Calculated properties

hydroxylated (001) surface of anatase TiO$_2$ with 4.7 terminal OH groups per nm², Ti atom (in C8H25N4Ti; bonded to 4 N, and to O of the surface) of reacted Ti(NMe2)4 (turned into C8H25N4Ti (with H from the slab, on O)), adsorbed at a surface density of 0.78 × 10¹⁴ per cm² | HSE06 ΔSCF on r2SCAN+rVV10 geometries (remark: its lab check passed, but had no case like this; the real surface's full reconstruction is left out; its calibration, in a metal, may not carry over; other products may be lower; less sure for a transition metal in a compound) | BE(Ti 2p3/2) relative to E$_{vac}$ of the surface prior to adsorption (single-line experimental calibration): 461.81 eV